Simulation summary

[HSE] zinc-blende gallium mononitride(110) surface (F-43m), 6.4 Å film: theoretical band gap Eg = 2.7 eV [experimental value: bulk GaN (zincblende, F-43m): band gap 3.28 eV]
[DFT-LDA] CaB6 (Pm-3m), (110) surface, 14.7 Å film (remark: doubtful: it includes the strain energy of another functional's geometry): surface formation energy = 3.2 J/m2
[PET-OMat-S+D3(BJ) (machine-learned potential)] BST 50/50 (BaSrTi2O6) (Cm), K(Ba), 1 in 4: energy of substitution = 3.6 eV
[r²SCAN] rutile vanadium(IV) oxide (P42/mnm): density of states within about 0.4 eV of the Fermi energy = 0.449 states/eV per atom, spin polarisation near the Fermi level = 99.21 %, highest spin moment of any atom = 1.110 μ_B
[HSE06@PBE] YAlO3 (R-3c), (11-20) surface, 10.6 Å film: theoretical band gap Eg = 5.6 eV
[GGA-PBE] SrPd2As2 (I4/mmm), Ag(Pd), 25% Ag: density of states within about 0.4 eV of the Fermi energy = 0.373 states/eV per atom
[WC] MgHgZnTe3 (P3m1): theoretical largest energy gap near the Fermi level = 0.455 eV, theoretical HOMO-LUMO energy gap ΔEHL = 0.455 eV
[SevenNet-0 (machine-learned potential)] In2GaAlO6 (Cm): cell volume per atom = 12 Å^3/atom